First-principles data

HfN3Zr2 [C2/c, no. 15] was studied in SevenNet-l3i5 (machine-learned potential), where its shear modulus (VRH average) equals 122.3 GPa, its VRH-averaged elastic modulus E equals 315.6 GPa, its highest Gamma-point phonon wavenumber of the calculated cell equals 490.2 cm^-1, its ΔE vs. Immm order equals -0.133 meV per atom, its Poisson's ratio (Voigt–Reuss–Hill average) equals 0.290 and its polycrystalline P-wave velocity equals 6.687 km/s.